Simulation summary

compound, system, method, remark, result
bare W(110), "reaction MoCp2H2 → C10H11Mo* + H* (by C-H scission; MoCp2H2 = bis(cyclopentadienyl)dihydridomolybdenum) at a full inhibitor layer of bis(dimethylamino)dimethylsilane (bound by SiMe2(NMe2)2 → SiC4H12N* + C2H6N*; 1.3 per nm²), 1.48 nm² cell, gas at 10 Pa", transition-state theory on r2SCAN+rVV10, "not checked against measurements; an unconfirmed saddle; assumes that the H is carried off; other bonds change too; the inhibitors move aside, over an unknown barrier; the top may be a constrained point on the way into the layer; with estimated vibrations", "log10(r_net / s⁻¹) per site at 150 °C, competing reactions neglected -2.5; log10(r_net / s⁻¹) per site at 250 °C, competing reactions neglected -2.2; log10(r_net / s⁻¹) per site at 350 °C, competing reactions neglected -2.0"
amorphous SiO2 with 4.1×10¹⁴ OH/cm², "reaction [C2F3O2]* + HfCl4 → Cl* + [C2F3O2]HfCl3 at a full inhibitor layer of CF3COOH (bound by CF3COOH + OH* → C2O2F3* + H2O; 3.4 per nm²), cell footprint 1.45 nm², gas pressure set to 10 Pa", transition-state theory on HSE06-D3(BJ)//r2SCAN+rVV10, not checked against measurements; an unconfirmed saddle; one patch of a glass that a learned potential made; the slab has a lower form; with estimated vibrations, "log10(r_net / s⁻¹) per site at 150 °C, competing reactions neglected -9.8; log10(r_net / s⁻¹) per site at 250 °C, competing reactions neglected -8.1; log10(r_net / s⁻¹) per site at 350 °C, competing reactions neglected -6.9"
amorphous WO3 with 4.1 OH/nm² (model of the native oxide on W), "reaction O-[C3H9Si]* + Ru(EtCp)2 → O-Ru(EtCp)* + [C3H9Si]EtCp (Ru(EtCp)2 = bis(ethylcyclopentadienyl)ruthenium) at a full inhibitor layer of (dimethylamino)trimethylsilane (bound by SiMe3(NMe2) + H* → SiC3H9* + C2H7N; 2.7 per nm²), less one molecule per cell,, cell footprint 1.46 nm², gas pressure set to 10 Pa", transition-state theory on optB88-vdW//r2SCAN+rVV10, "not checked against measurements; from a constrained structure, not a true saddle; one patch of a glass that a learned potential made; the final products' energy is unknown; with estimated vibrations", "log10(r_net / s⁻¹) per site at 150 °C, competing reactions neglected -56.2; log10(r_net / s⁻¹) per site at 250 °C, competing reactions neglected -45.7; log10(r_net / s⁻¹) per site at 350 °C, competing reactions neglected -38.5"
amorphous HfO2 with 6.7×10¹⁴ OH/cm², "reaction O-H* + Hf(MeCp)2Me2 → O-Hf(MeCp)2Me* + CH4 (Hf(MeCp)2Me2 = dimethylbis(methylcyclopentadienyl)hafnium) at a full inhibitor layer of butanethiol (bound by BuSH + OH* → C4H9S* + H2O; 3.3 per nm²), cell footprint 1.19 nm², gas pressure set to 10 Pa", transition-state theory on rev-vdW-DF2//r2SCAN+rVV10, "not checked against measurements; a surface atom is drawn up, over an unknown barrier; an unconfirmed saddle; one patch of a glass that a learned potential made; with estimated vibrations", "log10(r_net / s⁻¹) per site at 150 °C, competing reactions neglected -20.5; log10(r_net / s⁻¹) per site at 250 °C, competing reactions neglected -17.2; log10(r_net / s⁻¹) per site at 350 °C, competing reactions neglected -14.9"
"Si(100)-(2×1) with two H per dimer, one on each dimer atom", "reaction Si-H* + MoOF4 → Si-F* + MoHOF3, cell footprint 1.18 nm², gas pressure set to 10 Pa", transition-state theory on HSE06-D3(BJ)//r2SCAN+rVV10, r2SCAN+rVV10 missed its lab check on sticking probabilities; an electron probably moves on adsorption, "log10(r_net / s⁻¹) per site at 150 °C, competing reactions neglected -6.4; log10(r_net / s⁻¹) per site at 250 °C, competing reactions neglected -5.2; log10(r_net / s⁻¹) per site at 350 °C, competing reactions neglected -4.3; log10(r_net / s⁻¹) per site at 450 °C, competing reactions neglected -3.6"
amorphous Ta2O5 with 4.7×10¹⁴ OH/cm², "reaction [C2H5O]* + HfCl4 → Cl* + [C2H5O]HfCl3 at a full inhibitor layer of ethanol (bound by EtOH + OH* → C2H5O* + H2O; 4.7 per nm²), less one molecule per cell,, cell footprint 1.27 nm², gas pressure set to 10 Pa", transition-state theory on r2SCAN+rVV10, not checked against measurements; an upper limit; one patch of a glass that a learned potential made; the slab has a lower form; with estimated vibrations, "log10(r_net / s⁻¹) per site at 150 °C, competing reactions neglected 4.1; log10(r_net / s⁻¹) per site at 250 °C, competing reactions neglected 4.1; log10(r_net / s⁻¹) per site at 350 °C, competing reactions neglected 4.0"
amorphous Si3N4 with 4.3 NH2 and 4.3 NH per 100 Å² of surface, "reaction [C2H3O2]* + MoO2Br2 → Br* + [C2H3O2]MoO2Br at a full inhibitor layer of acetic acid (bound by AcOH + NH2* → C2H3O2* + NH3; 4.3 per nm²), less one molecule per cell,, cell footprint 1.16 nm², gas pressure set to 10 Pa", transition-state theory on r2SCAN+rVV10, "not checked against measurements; from a constrained structure, not a true saddle; its edge-sharing tetrahedra may be unusually reactive; one patch of a glass that a learned potential made; the slab has a lower form; with estimated vibrations", "log10(r_net / s⁻¹) per site at 250 °C, competing reactions neglected -8.8; log10(r_net / s⁻¹) per site at 400 °C, competing reactions neglected -7.0; log10(r_net / s⁻¹) per site at 550 °C, competing reactions neglected -5.9"
clean ruthenium (0001) surface, "reaction Ru(PhEt)(Et-chd) → Ru(PhEt)* + Et-chd* (Ru(PhEt)(Et-chd) = (1-ethyl-1,4-cyclohexadiene)(ethylbenzene)ruthenium) at a full inhibitor layer of aniline (bound by aniline → C6H6N* + ½ H2; 1.9 per nm²), cell footprint 1.57 nm², gas pressure set to 10 Pa", transition-state theory on optB88-vdW//r2SCAN+rVV10, "not checked against measurements; a spectator ligand has slipped on or left its metal; an unconfirmed saddle; its electronic state is in doubt; the inhibitors move aside, over an unknown barrier; the product can fall back, so it assumes a further step that takes 1 s; with estimated vibrations", "log10(r_net / s⁻¹) per site at 150 °C, competing reactions neglected -11.8; log10(r_net / s⁻¹) per site at 250 °C, competing reactions neglected -9.9; log10(r_net / s⁻¹) per site at 350 °C, competing reactions neglected -10.4"
clean Ge(100)-p(2×2) with buckled dimers, "reaction Ge2H6 → GeH3* + GeH3*, cell footprint 1.28 nm², gas pressure set to 10 Pa", transition-state theory on optB88-vdW//r2SCAN+rVV10, "r2SCAN+rVV10 missed its lab check on sticking probabilities; a lower path may exist; other bonds change too; the product can fall back, so it assumes a further step that takes 1 s; with estimated vibrations", "log10(r_net / s⁻¹) per site at 150 °C, competing reactions neglected -6.4; log10(r_net / s⁻¹) per site at 250 °C, competing reactions neglected -7.3; log10(r_net / s⁻¹) per site at 350 °C, competing reactions neglected -7.9; log10(r_net / s⁻¹) per site at 450 °C, competing reactions neglected -8.3"
"Cu2O(100) with a bridging OH density of 5.6 nm⁻², as a model of the native oxide on Cu", "reaction C6H11* + H2O → C6H12O + H* at a full inhibitor layer of 3-hexyne (bound by hexyne + H* → C6H11*; 2.8 per nm²), cell footprint 1.43 nm², gas pressure set to 10 Pa", transition-state theory on optB88-vdW//r2SCAN+rVV10, r2SCAN+rVV10 missed its lab check on layers' densities and losses; a higher saddle may lie on the way; with estimated vibrations, "log10(r_net / s⁻¹) per site at 150 °C, competing reactions neglected -18.2; log10(r_net / s⁻¹) per site at 250 °C, competing reactions neglected -14.6; log10(r_net / s⁻¹) per site at 350 °C, competing reactions neglected -12.2; log10(r_net / s⁻¹) per site at 450 °C, competing reactions neglected -10.4"
TiN(100) (clean surface), "reaction MoCp2H2 → MoH2(C5H5)* + C5H5* (MoCp2H2 = bis(cyclopentadienyl)dihydridomolybdenum) at a full inhibitor layer of acetic acid (bound by AcOH → C2H3O2* + ½ H2; 5.6 per nm²), cell footprint 1.78 nm², gas pressure set to 10 Pa", transition-state theory on r2SCAN+rVV10, "not checked against measurements; from a constrained structure, not a true saddle; the final products' energy is unknown; with estimated vibrations", "log10(r_net / s⁻¹) per site at 150 °C, competing reactions neglected -52.0; log10(r_net / s⁻¹) per site at 250 °C, competing reactions neglected -42.2; log10(r_net / s⁻¹) per site at 350 °C, competing reactions neglected -35.6"
amorphous Al2O3 with 7.2 OH per nm², "reaction O-[C3H9Si]* + Mo(NMe2)4 → O-Mo(NMe2)3* + [C3H9Si]NMe2 (Mo(NMe2)4 = tetrakis(dimethylamido)molybdenum) at a full inhibitor layer of (dimethylamino)trimethylsilane (bound by SiMe3(NMe2) + H* → SiC3H9* + C2H7N; 2.7 per nm²), 1.11 nm² cell, gas at 10 Pa", transition-state theory on HSE06-D3(BJ)//r2SCAN+rVV10, not checked against measurements; one patch of a glass that a learned potential made; the slab has a lower form; with estimated vibrations, "log10(r_net / s⁻¹) per site at 150 °C, competing reactions neglected -27.2; log10(r_net / s⁻¹) per site at 250 °C, competing reactions neglected -23.1; log10(r_net / s⁻¹) per site at 350 °C, competing reactions neglected -20.2"
clean molybdenum (110) surface, "reaction Ru(EtCp)2 → Ru(EtCp)* + EtCp* (Ru(EtCp)2 = bis(ethylcyclopentadienyl)ruthenium) at a full inhibitor layer of butanethiol (bound by BuSH → C4H9S* + ½ H2; 5.9 per nm²), less one molecule per cell,, cell footprint 1.54 nm², gas pressure set to 10 Pa", transition-state theory on rev-vdW-DF2//r2SCAN+rVV10, "not checked against measurements; a product has no bond to the surface, and might desorb; from a constrained structure, not a true saddle; the inhibitors move aside, over an unknown barrier; the top may be a constrained point on the way into the layer; with estimated vibrations", "log10(r_net / s⁻¹) per site at 150 °C, competing reactions neglected -33.1; log10(r_net / s⁻¹) per site at 250 °C, competing reactions neglected -27.1; log10(r_net / s⁻¹) per site at 350 °C, competing reactions neglected -22.9"
"4H-SiC(0001), with one OH on each top Si atom", "reaction OH* + aniline → NHPh* + H2O, 0.98 nm² cell, gas at 10 Pa", transition-state theory on HSE06-D3(BJ)//r2SCAN+rVV10, r2SCAN+rVV10 missed its lab check on sticking probabilities; a higher saddle may lie on the way; an unconfirmed saddle; on the hexagonally stacked one of this polytype's two terraces; with estimated vibrations, "log10(r_net / s⁻¹) per site at 150 °C, competing reactions neglected -32.3; log10(r_net / s⁻¹) per site at 250 °C, competing reactions neglected -26.2; log10(r_net / s⁻¹) per site at 350 °C, competing reactions neglected -22.0; log10(r_net / s⁻¹) per site at 450 °C, competing reactions neglected -18.9"
clean platinum (111) surface, "reaction HfCpCl3 → HfCl3* + C5H5* (HfCpCl3 = trichloro(cyclopentadienyl)hafnium), cell footprint 1.07 nm², gas pressure set to 10 Pa", transition-state theory on optB88-vdW//r2SCAN+rVV10, r2SCAN+rVV10 missed its lab check on sticking probabilities; a lower path may exist; its electronic state is in doubt; the saddle covers only part of the step; with estimated vibrations, "log10(r_net / s⁻¹) per site at 150 °C, competing reactions neglected 4.0; log10(r_net / s⁻¹) per site at 250 °C, competing reactions neglected 4.1; log10(r_net / s⁻¹) per site at 350 °C, competing reactions neglected 3.8; log10(r_net / s⁻¹) per site at 450 °C, competing reactions neglected 3.2"
amorphous TiO2 with 4.1 OH per nm², "reaction Ru(tmm)(CO)3 → Ru(tmm)(CO)2* + CO (Ru(tmm)(CO)3 = tricarbonyl(trimethylenemethane)ruthenium) at a full inhibitor layer of (dimethylamino)trimethylsilane (bound by SiMe3(NMe2) + H* → SiC3H9* + C2H7N; 3.4 per nm²), less one molecule per cell,, 1.46 nm² cell, gas at 10 Pa", transition-state theory on optB88-vdW//r2SCAN+rVV10, not checked against measurements; one patch of a glass that a learned potential made; with estimated vibrations, "log10(r_net / s⁻¹) per site at 150 °C, competing reactions neglected -11.8; log10(r_net / s⁻¹) per site at 250 °C, competing reactions neglected -9.7; log10(r_net / s⁻¹) per site at 350 °C, competing reactions neglected -8.3"